Calculated properties

compound	system	method	remark	principal ¹¹B hyperfine value (smallest in size) [MHz]	principal ¹¹B hyperfine value (middle in size) [MHz]	principal ¹¹B hyperfine value (largest in size) [MHz]	core-polarization part of the isotropic ¹¹B hyperfine coupling [MHz]
hexagonal BN	nearest-neighbor Be_B–Al_B pair, at the measured lattice, charge +1, spin 1, about C1 symmetry, nucleus: B with 3 N at 1.42 to 1.44 Å, 1.42 Å from the atom with the most spin	HSE06	in a test radical the isotropic part was over 25% off the all-electron value	-7.77	-12.9	-14.4	0.97